Computed values

With PBEsol on HSE06 geometries, we obtain for interstitial H (charge +1; 4.5 Å into the 4H-SiC from the interface at the Si face (0001) of 4H-SiC; nearest its centre are H at 0.0 Å, C at 1.1 Å and Si at 1.7 Å) in a stack of SiO2 on the polar faces of 4H-SiC (remark: atoms' shifts narrowly missed their lab check; one small model of the interface) a defect-induced C 1s core-level binding-energy shift without final-state effects, for an individual atom 1.1 Å from the defect centre of 1.07 eV, a defect-induced Si 2p core-level binding-energy shift without final-state effects, for an individual atom 1.7 Å from the defect centre of 1.10 eV, a defect-induced Si 2p core-level binding-energy shift without final-state effects, for an individual atom 2.1 Å from the defect centre of 0.48 eV, a defect-induced C 1s core-level binding-energy shift without final-state effects, for an individual atom 2.3 Å from the defect centre of 0.72 eV, a defect-induced Si 2p core-level binding-energy shift without final-state effects, for an individual atom 2.4 Å from the defect centre of 0.38 eV and an initial-state ΔBE(C 1s) due to the defect (single atom, lower ΔBE of 2 site types 2.6 Å from defect center) of 0.46 eV.